hydrogen interstitial (H_i) in amorphous In-Si oxide with In:Si = 5:1, mean over samples by HSE06 (relaxed in HSE06) (remark: a learned potential made the glass; not checked against measurements; the RPA puts such levels lower in energy) -> energy below the CB edge at which the formation energies of the most stable +1 site and the most stable -1 site cross (hydride only for charge -1) -0.97 eV
rutile TiO<sub>2</sub> (P4<sub>2</sub>/mnm), vacancy–gallium defect pair (Va<sub>O</sub>–Ga<sub>Ti</sub>), charge 0, spin 1/2, about C1 symmetry, nucleus: Ga with 5 O at 1.83 to 1.95 Å, part of the defect, 7.3 Å from the atom with the most spin by PBEsol on HSE06 geometries (remark: the defect's images may have set the spin's place; the isotropic part lacks core polarization) -> ⁶⁹Ga isotropic hyperfine coupling 1.52 MHz, dipolar hyperfine coupling T(⁶⁹Ga) (A∥ = A<sub>iso</sub> + 2T) -0.09 MHz